compound  space group  system  method  remark  result
NH3 adsorbed on Mo(110) precovered with 2.7 N(CH3)2 per nm²  -  1.12 nm² cell  rev-vdW-DF2  this method missed its lab check on clean surfaces  adsorbate binding energy (negative = attractive) -0.86 eV; coverage-induced change in adsorption energy from the clean surface (positive if weaker) 0.25 eV
gas-phase reaction Al(N(CH3)2)2Cp → Al(N(CH3)2)2 + Cp  -  -  a collision-limit estimate on ωB97M-V//PBE0-D3(BJ) with Lindemann falloff  not checked against measurements  log₁₀ k_ub (s⁻¹), upper bound at T = 300 °C and p(N2) = 100 Pa -10.3
gas-phase reaction AlHBr2 → AlHBr + Br  -  -  CCSD(T)//PBE0-D3(BJ)  not checked against measurements  enthalpy of reaction at 298 K 421.6 kJ/mol
the gas-phase reaction CoI2 → CoI + I  -  -  a collision-limit estimate on PBE0-D3(BJ)  not checked against measurements; spin-orbit coupling is treated only roughly  upper-bound log10 k(p→∞) at 200 °C, with k in s⁻¹ -15.4; upper-bound log10 k(p→∞) at 300 °C, with k in s⁻¹ -9.8; upper-bound log10 k(p→∞) at 400 °C, with k in s⁻¹ -6.0
Rh  Fm-3m, #225  exchange of a solute Mn atom with a neighboring Rh vacancy, 2.69 Å jump with fractional vector 0, 0.5, 0.5  RPBE  not checked against measurements  forward hop barrier 0.94 eV
α-quartz SiO2  -  H(i)-Sn(Si) associate, charge 0, spin 1/2, about C1 symmetry, nucleus: Si with 4 O at 1.59 to 1.62 Å, 3.3 Å from the atom with the most spin  HSE06  -  spin-up minus spin-down electron count in the atom's Voronoi cell 0.005 electrons; integrated s spin density inside the atomic PAW sphere 0.001 electrons; PAW-sphere p spin population of the atom 0.002 electrons; d contribution to the site's PAW-sphere spin magnetisation 0.002 electrons
Sc-doped wurtzite AlN with Sc on 25% of cation sites, filling adjacent (0001) planes one after another  -  stress-free, Al36Sc12N48 cell, uniform polarization reversal through the layered hexagonal structure  LDA  not checked against measurements  polarization switching barrier 114.0 meV per formula unit; relative energy of the reversed state (initial state = 0, dopants not redistributed) -0.3 meV per formula unit
α-Ge  -  N(Ge), charge -1, no free-carrier scattering  r2SCAN + T-matrix and Boltzmann transport  this method missed its lab check on dopants that give free carriers; sensitive to a small gap between the defect's levels  lattice contribution to the thermal conductivity at 300 K with 1 × 10¹⁷ defects per cm³ 60.4 W m⁻¹ K⁻¹; lattice thermal conductivity at 300 K for a defect concentration of 1 × 10¹⁸ cm⁻³ 60.1 W m⁻¹ K⁻¹; lattice heat conductivity for 1 × 10¹⁹ defects per cubic centimeter at 300 K 57.3 W m⁻¹ K⁻¹; κ_latt(300 K) at a defect concentration of 1×10²⁰ cm⁻³ 42.0 W m⁻¹ K⁻¹; κ_L at 300 K with 1 × 10²¹ defects/cm³ 17.1 W m⁻¹ K⁻¹
Y2Ni2In  P4/mbm  r2SCAN structure  LAK  -  average Fermi velocity 4.44 ×10⁵ m/s
vacancy of S beside a vacancy of S in the same plane in free-standing monolayer MoSSe (Janus 2H)  -  -  dielectric-dependent range-separated hybrid r2SCAN  the same atoms are lower as another defect; such values missed their lab check  donor level (+1/0) above E_v 0.33 eV; donor level (+1/0) below E_c 2.27 eV; vacuum-referenced (+1/0) charge transition level -6.01 eV; acceptor level (0/-1) above E_v 1.87 eV; acceptor level (0/-1) below E_c 0.72 eV; vacuum-referenced (0/-1) charge transition level -4.46 eV
Cu in place of one Al atom in the top plane of the Al-terminated θ-CuAl2(001) surface  -  -  r2SCAN+rVV10 on rescaled rev-vdW-DF2 geometries  the same calculation in rev-vdW-DF2 missed its lab check on pure metals  Cu-for-Al substitution energy vs. solid copper and aluminum 0.33 eV; E_seg (vs. equivalent site 4.7 Å deep, negative when this site is preferred) -0.01 eV
H3PO4-promoted Si–N bond cleavage by H2O in aqueous solution at a SiH-NH corner of the silicon nitride model cage Si4(NH)6 (H on the other corners)  -  3 further explicit waters, etchant at 1 mol/L, associative path  PBE0-D3(BJ)/SMD//B3LYP-D4  this method missed its lab check; rough, as its top isn't a saddle; ωB97M-V's Si-N barriers are far below those from measured etch rates  effective activation Gibbs energy at 25 °C (maximum rise above the lowest preceding minimum, reactants included) 17.8 kJ/mol; log10 of the pseudo-first-order Eyring rate constant per bond in s⁻¹ at 25 °C and 1 mol/L etchant 9.7
SiO2 on polar-face GaN  -  mean line of the regular O atoms inside the amorphous SiO2 in a stack  PBEsol ΔSCF on HSE06 geometries  one small model of the interface  O 1s XPS binding energy from the valence-band edge of GaN, calibrated with one measured peak 530.56 eV
gas-phase reaction Mo(NtBu)2(NMe2)2 + H2 → Mo(NtBu)2H(NMe2) + HNMe2  -  -  transition-state theory on ωB97M(2)//PBE0-D3(BJ)  not checked against measurements  decadic logarithm of the rate per molecule (s⁻¹) at T = 200 °C with 100 Pa of the co-reactant -9.8; decadic logarithm of the rate per molecule (s⁻¹) at T = 300 °C with 100 Pa of the co-reactant -7.5; decadic logarithm of the rate per molecule (s⁻¹) at T = 400 °C with 100 Pa of the co-reactant -5.8
NaPt3B  P6/mmm, #191  r2SCAN structure  r2SCAN + Boltzmann transport with a constant relaxation time  this method missed its lab check on Hall coefficients for a constant mean free path; a component's sign depends on the scattering that is assumed  ordinary Hall coefficient for B ∥ a and ω_cτ ≪ 1 at 295 K (R_H < 0 for electrons) -0.679 ×10⁻¹⁰ m³/C; ordinary Hall coefficient R_0 in the low-field limit (T = 295 K, H ∥ c, negative for electrons) -0.954 ×10⁻¹⁰ m³/C; directionally averaged low-field Hall coefficient R_0 at T = 295 K -0.771 ×10⁻¹⁰ m³/C
Si  Fd-3m, #227  ordered alloy with As substituting for 1 of 16 Si atoms, neutral Si15As cell of symmetry F-43m, in shear on (111) along [11-2], other stresses relaxed  r²SCAN  -  E_strain at shear strain γ = 1.4% 0.5 meV per atom; E_strain at shear strain γ = 3.5% 3.0 meV per atom; E_strain at shear strain γ = 7% 10.9 meV per atom; E_strain at shear strain γ = 10.5% 23.3 meV per atom; E_strain at shear strain γ = 14% 40.6 meV per atom; E_strain at shear strain γ = 17.5% 63.2 meV per atom
*CHCHCC → *CHCCC + *H on Al3Ta(110) (Al-terminated)  -  -  rev-vdW-DF2  this method missed its lab check; the surface itself rearranges  transition-state energy relative to the adsorbed reactant 2.00 eV
wurtzite GaN with Ca on 12.5% of the cation sites and Hf on 12.5% of the cation sites  -  stress-free, one quasi-random Ga36Ca6Hf6N48 cell, uniform polarization reversal through the layered hexagonal structure  PBEsol  not checked against measurements  polarization switching barrier 257.5 meV per formula unit; relative energy of the reversed state (initial state = 0, dopants not redistributed) -2.7 meV per formula unit; half the switched polarization along c 118.6 μC cm⁻²
a-InGaZnO (In:Ga:Zn = 4:2:3)  -  Ga atom (neighbours O at 1.81, 1.83, 1.84 and 1.90 Å; nearest metal Zn at 3.05 Å), defect-free, quenched sample 1  HSE06 ΔSCF on r2SCAN geometries  not checked against measurements; a learned potential made the glass  Ga 2p core-level shift (CLS) from the mean Ga binding energy in the pristine film -0.33 eV
the gas-phase reaction TeMe2 + NH3 → TeMe(NH2) + CH4  -  -  transition-state theory on PBE0-D3(BJ)  not checked against measurements; the barrier from the reactants' complex may be much higher  decadic logarithm of the rate per molecule (s⁻¹) at T = 200 °C with 100 Pa of the co-reactant -26.5; decadic logarithm of the rate per molecule (s⁻¹) at T = 300 °C with 100 Pa of the co-reactant -21.4; decadic logarithm of the rate per molecule (s⁻¹) at T = 400 °C with 100 Pa of the co-reactant -17.8
the reaction BHCl* → BH* + Cl* on Co(0001)  -  -  harmonic transition-state theory on r2SCAN+rVV10//rev-vdW-DF2  the same calculation in rev-vdW-DF2 missed its lab check on barriers  base-10 logarithm of the forward reaction rate constant in s⁻¹ at 200 °C 8.6; base-10 logarithm of the forward reaction rate constant in s⁻¹ at 300 °C 9.3; base-10 logarithm of the forward reaction rate constant in s⁻¹ at 400 °C 9.8; log10 of the site-normalized backward rate constant in s⁻¹ at unit coverages, 300 °C 6.5
amorphous InGaZnO4 of low density (5.53 g/cm³)  -  O atom (bonded to 2 In and 1 Ga; 3.09 Å from the defect) at an O vacancy (charge 0; the missing O was bonded to 1 In, 1 Ga and 2 Zn; nearest metals Ga at 1.6 Å, Zn at 1.8 Å, In at 2.2 Å, Zn at 2.6 Å and Ga at 3.5 Å)  r²SCAN  not checked against measurements; a learned potential made the glass; with the core hole its sign may differ  O 1s binding energy shift in the initial-state approximation, relative to the O mean in the pristine film 0.06 eV; O 1s BE shift (initial state only, same atom, defective minus pristine) -0.11 eV
Ru  P63/mmc  free-standing 1.71 nm thick (0001) film, 8 atomic layers, with 7.9 F atoms/nm² adsorbed in an ordered layer on the top face, 300 K, current along [11-20]  r²SCAN  not checked against measurements  width-normalised Sharvin conductance G_Sh/W 28.6 G₀/nm; specific ballistic conductance G_b/A 1.30 ×10¹⁵ S/m²; area-normalized ballistic conductance relative to bulk 0.890; σ/σ_bulk (same constant τ) 0.677; fraction of the adsorbate-free film's ballistic conductance along the same lattice direction 0.858
HCl/a-Ta2O5 with 4.7 surface OH groups per nm²  -  coverage 0.79 per nm², intact  r2SCAN+rVV10  one small patch, and a learned potential made the glass; the surface is metastable, as it has a lower form; at best metastable, as a reacted form is lower in r2SCAN+rVV10  Q_Bader(adsorbate), net -0.04 e; vacuum level shift upon adsorption 0.20 eV
MeOH adsorbed on bare β-Ga2O3(010)  -  coverage 0.73 per nm², intact  r2SCAN+rVV10  the surface is metastable, as it has a lower form  shortest O_ads–Ga_surf bond distance 1.95 angstrom; shortest H-bond donated by the adsorbate (O–H···O, H···acceptor distance) 1.49 angstrom; largest-magnitude change in O-H bond length on adsorption (signed) 0.085 angstrom; largest-magnitude change in C-O bond length on adsorption (signed) 0.024 angstrom; largest-magnitude change in C-H bond length on adsorption (signed) -0.007 angstrom
sapphire (Al2O3)  -  H(i), charge -1, S6 symmetry, atom: the defect's H, with 2 Al as neighbours  r²SCAN  -  Al-H-Al angle 180 °
amorphous In-Zn mixed oxide with a molar In-to-Zn ratio of 1:1  -  In atom (bonded to 6 O; 2.85 Å from the defect) at interstitial H (charge -1; as H on metal; nearest metals In at 1.8 Å, In at 2.0 Å, In at 2.9 Å, In at 2.9 Å and In at 3.0 Å)  r²SCAN  not checked against measurements; a learned potential made the glass; usually not the lowest form at this charge; without the cell's charged background, about 0.2 eV higher per unit of positive charge; with the core hole its sign may differ  In 1s binding energy shift in the initial-state approximation, relative to the In mean in the pristine film -0.21 eV; In 1s BE shift (initial state only, same atom, defective minus pristine) 0.10 eV
zinc-blende GaP  F-43m  interstitial Zn  DD-RSH-CAM  a lower state may be missing; a further charge may be stable; this method missed its lab check  highest thermodynamically stable charge state 2 e
CCN adsorbed on Si-terminated CoSi2(111)  -  -  rev-vdW-DF2  -  smallest bond length between C of the adsorbate and Si of the surface 2.00 angstrom; smallest bond length between C of the adsorbate and Co of the surface 2.04 angstrom; smallest bond length between N of the adsorbate and Si of the surface 1.85 angstrom; d(C–C) in the adsorbate 1.35 angstrom; length of the C–N bond in the adsorbed state 1.23 angstrom
Sr2SnO4 in the Ruddlesden-Popper structure  -  stress-free, space group P42/ncm, the ideal Ruddlesden-Popper cell's axes a ≤ b  LDA  this method missed its lab check  cell length a 4.049 angstrom; unit-cell dimension b 4.049 angstrom; c-axis length 12.251 angstrom; V/Z 100.40 Å3
an isolated pair of neutral Te and Tl atoms  -  lowest electronic state found, relative to the separate atoms  scalar-relativistic PBE0  not checked against measurements; lacks spin-orbit coupling, which matters here  energy relative to the separated atoms at R = 2 Å 2.750 eV; energy relative to the separated atoms at R = 2.2 Å -0.584 eV; energy relative to the separated atoms at R = 2.4 Å -1.933 eV
the reaction BF* → B* + F* on W(110)  -  -  harmonic transition-state theory on RPBE//rev-vdW-DF2  -  base-10 logarithm of the forward reaction rate constant in s⁻¹ at 200 °C -3.0; base-10 logarithm of the forward reaction rate constant in s⁻¹ at 300 °C -0.4; base-10 logarithm of the forward reaction rate constant in s⁻¹ at 400 °C 1.5; log10 of the site-normalized backward rate constant in s⁻¹ at unit coverages, 300 °C 5.0